{"compound": "ZnO2", "space_group": "Pa-3", "method": "DFT (r2SCAN)", "Frohlich parameter (hole)": 3.0, "Frohlich parameter (electron)": 3.6}
{"compound": "2H-molybdenum sulfoselenide", "method": "DFT (r2SCAN)", "Frohlich parameter (hole)": 0.027, "Frohlich parameter (electron)": 0.023}
{"compound": "alpha-lithium nitridovanadate", "method": "DFT (r2SCAN)", "Frohlich parameter (hole)": 2.0, "Frohlich parameter (electron)": 2.4}
{"compound": "Ba5Nb4O15", "space_group": "P-3m1", "method": "DFT (r2SCAN)", "Frohlich parameter (hole)": 7.2, "Frohlich parameter (electron)": 3.5}
{"compound": "chalcopyrite silver gallium disulfide", "space_group": "I-42d", "method": "DFT (r2SCAN)", "Frohlich parameter (hole)": 0.87, "Frohlich parameter (electron)": 0.41}
{"compound": "monoclinic CuGaTeSe", "space_group": "Cc", "method": "DFT (r2SCAN)", "Frohlich parameter (hole)": 0.20, "Frohlich parameter (electron)": 0.099}
{"compound": "monoclinic Mg3Nb2O8", "space_group": "C2/m", "method": "DFT (r2SCAN)", "Frohlich parameter (hole)": 4.4, "Frohlich parameter (electron)": 4.1}
{"compound": "monoclinic ordered In0.25Al0.75N", "space_group": "Cm", "method": "DFT (r2SCAN)", "Frohlich parameter (hole)": 1.7, "Frohlich parameter (electron)": 0.59}
{"compound": "cubic ordered In0.875Ga0.125P", "space_group": "F-43m", "method": "DFT (r2SCAN)", "Frohlich parameter (hole)": 0.30, "Frohlich parameter (electron)": 0.13}
{"compound": "monoclinic CuBeGaSe3", "space_group": "Cm", "method": "DFT (r2SCAN)", "Frohlich parameter (hole)": 0.65, "Frohlich parameter (electron)": 0.23}
{"compound": "clausthalite (lead monoselenide)", "method": "DFT (r2SCAN)", "Frohlich parameter (hole)": 0.51, "Frohlich parameter (electron)": 0.54}
{"compound": "rhombohedral lithium niobite", "space_group": "R3m", "method": "DFT (r2SCAN)", "Frohlich parameter (hole)": 0.80, "Frohlich parameter (electron)": 1.7}